Crystal; Space group; Method; Result
BaPb₂GeCl₈; P2/m, No. 10; hybrid DFT (HSE06); "computed minimum direct band gap 4.37 eV; computed Eg^SOC 3.77 eV; computed direct band gap with SOC 3.86 eV"
BaNpNbO₆; P3̄1c, No. 163; hybrid DFT (HSE06); computed minimum direct band gap 2.98 eV
C₁₁H₂₃FeN₂SSi₂; P1̄, No. 2; hybrid DFT (HSE06); computed minimum direct band gap 3.25 eV
double perovskite Ca₂TiSiO₆; -; hybrid DFT (HSE06); "computed minimum direct band gap 4.08 eV; computed Eg^SOC 4.06 eV"
Sn₄GeTe₅; R3̄m, No. 166; hybrid DFT (HSE06); "computed minimum direct band gap 0.19 eV; computed Eg^SOC 0.00 eV"
ZnTiW(PO₄)₃; R3c, No. 161; hybrid DFT (HSE06); computed minimum direct band gap 0.52 eV
Tl₂(SeH)I; P2₁/m, No. 11; hybrid DFT (HSE06); "computed minimum direct band gap 2.12 eV; computed Eg^SOC 1.88 eV; computed direct band gap with SOC 1.88 eV"
Zn₄B₂O₇; C2, No. 5; DFT (r2SCAN); computed minimum direct band gap 2.46 eV
Na₂Sr₃PuO₆; C2/m, No. 12; DFT (r2SCAN); "computed minimum direct band gap 1.35 eV; computed Eg^SOC 1.25 eV"
Sn₂TeS₆; P3̄1m, No. 162; hybrid DFT (HSE06); "computed minimum direct band gap 1.98 eV; computed Eg^SOC 1.36 eV; computed direct band gap with SOC 1.80 eV"
C₁₀H₁₄B₂Cl₄N₂O₄Pt; P1̄, No. 2; r2SCAN+rVV10; "computed minimum direct band gap 2.29 eV; computed Eg^SOC 2.01 eV"
Li3Sr2TaN4; Pnnm; DFT (r2SCAN); "computed minimum direct band gap 2.55 eV; computed Eg^SOC 2.55 eV"